First-principles data

Within HSE, Nb2Sn3CdBa6O18 [P-3m1] is found to have a hole Fermi surface complexity factor (HSE06) of 3.4, a hole density-of-states effective mass (HSE06) of 6.12 m₀, a HSE06 hole effective mass along the lightest direction of 2.32 m₀, a largest eigenvalue of the HSE06 hole effective mass tensor of 3.87 m₀, a minimum vertical separation between the two highest valence bands near the VBM (HSE06) of 0.00 eV and an assured hole Fermi surface complexity factor (HSE06) of 3.4.